{"compound": "Nb2Pt3Co3", "space_group": "P-4m2", "method": "DFT (PBEsol)", "density [g cm⁻³]": 14.51, "avg. NN distance rNN [Å]": 2.650, "a-axis lattice constant [Å]": 3.778, "unit-cell edge length c [Å]": 7.599, "average Pt-site bond length (12 nearest neighbors) [Å]": 2.684}
{"compound": "zinc-blende BP", "space_group": "F-43m", "system": "-3% uniaxial strain along [110], other dimensions held", "method": "DFT (PBE)", "strain energy [meV/atom]": 13.76, "uniaxial normal stress (compression negative) [GPa]": -12.81}
{"compound": "Bi1 Mn2 O6 Sc1", "space_group": "R3", "system": "(0001)-plane biaxial strain: -0.8%", "method": "MACE-MPA-0 (machine-learned potential)", "strain energy [meV/atom]": 1.315, "mean in-plane stress σ∥ (positive = tensile) [GPa]": -2.141}
{"compound": "NbMo3S6Se2", "space_group": "Pm", "method": "PBE+D3(BJ)", "volume per atom [Å^3/atom]": 18.2}
{"compound": "In4PAs2Sb", "space_group": "Pmm2", "system": "+2.4% biaxial strain in the (001) plane", "method": "DFT (PBEsol)", "volume per atom [Å^3/atom]": 29.5}
{"compound": "Si4 Ti3 Zr1", "space_group": "Pmmm", "system": "+2% strain along [100], no Poisson relaxation", "method": "DFT-LDA", "electronic density of states near the Fermi level (within about 0.2 eV) [states/eV per atom]": 0.579}
{"compound": "MoCo", "space_group": "R-3m", "method": "DFT (PBE)", "remark": "not the ground state", "E_f [eV/atom]": 0.26}
{"compound": "Al1 Ga2 P3", "space_group": "P3m1", "system": "(0001) in-plane biaxial strain of +2%, no out-of-plane cell relaxation", "method": "HSE06@PBE", "calculated band-gap energy [eV]": 2.21}